Simulation summary

Fe10AlB3 (space group Fm-3m, no. 225) by r2SCAN -> net magnetic moment μ 1.7 μB/atom
(100) Sr4Ir6O19 surface (space group I23, no. 197) by PBEsol -> surface energy per unit area 1.0 J/m²
Sr3CaTi4O12 (space group Pm, no. 6) by r2SCAN -> net magnetic moment μ 0.0 μB/atom
Ga2SnTe (space group I-42d) by HSE06 -> computed band gap 0.6 eV
Cu2ZnIn2S5 (space group C2221) by DD-r2SCANH with spin-orbit coupling -> DD-r²SCANH Eg(min. direct) − Eg(fundamental) 0.00 eV
Ba3AlO5 (space group I4/mcm, no. 140) by r2SCAN -> V/N 17 Å3/atom
Y2TiO5 (space group Cmc21) by r2SCAN -> computed band gap 3.8 eV
(10-13) PrPd2In surface (space group P63/mmc, no. 194) by RPBE -> RPBE molecular adsorption energy of N2 -0.21 eV
La2FeC (space group Immm) by r2SCAN -> largest atom-resolved magnetic moment 2.13 μB, Js 0.00 T, unsigned degree of spin polarisation at EF 0.00 %, energy of the lowest non-ferromagnetic order relative to the ferromagnetic state -224 meV per magnetic atom
CuGeON (space group Pmc21, no. 26) by r2SCANh -> formation energy -0.7 eV atom⁻¹
Ba5PbMo4O18 (space group C2, no. 5) by HSE06 -> formation energy -2.4 eV atom⁻¹
K2Co3V2O8(OH)2 (space group C2/m, no. 12) by r2SCAN+U -> largest atom-resolved magnetic moment 2.59 μB, Js 0.00 T, energy of the lowest non-ferromagnetic order relative to the ferromagnetic state -6 meV per magnetic atom
Ca2InSn (space group Amm2, no. 38) by r2SCAN -> V/N 31 Å3/atom
Ca5Sn2 (space group Cccm, no. 66) by r2SCAN -> density 3.19 g/cm^3
Sc2V3O8 (space group P-1, no. 2) by r2SCAN+U -> V/N 11 Å3/atom
(013) HfNiGe surface (space group Pnma, no. 62), no spin by r2SCAN -> workfunction 4.3 eV